Calculations on Ni on Cd's site in Ag2CdSiSe2S2 [C2] (in the growth that favours it most) with r2SCAN with HSE06 band edges yield a formation energy with the Fermi level at midgap of 0.57 eV.
With HSE06, we obtain for the P_Si–La_Zr complex in zircon (ZrSiO₄) a trap level Et − Ev (+/0) of 0.26 eV, a trap depth Ec − Et (+/0) of 6.20 eV, a trap level Et − Ev (0/2−) of 5.80 eV and a trap depth Ec − Et (0/2−) of 0.65 eV.
Calculations on a (101) slab of LaTiNbIr₂ [#119] (top layer a half layer of La, then Ti and, on the other side, top layer a half layer of La, then Nb) with r²SCAN yield a mean specific surface energy of 1.91 J/m² and a directionally averaged mean tensile surface stress f of 2.3 N/m.
Calculations on a Tm-on-Cu substitution in monoclinic Cu₂HfTe₂S [C2/m] (Wyckoff 4i, x = 0.05, y = 0, z = 0.14, growth conditions giving the defect its lowest formation energy) with r2SCAN with HSE06 band edges yield a formation energy with the Fermi level at midgap of 2.20 eV.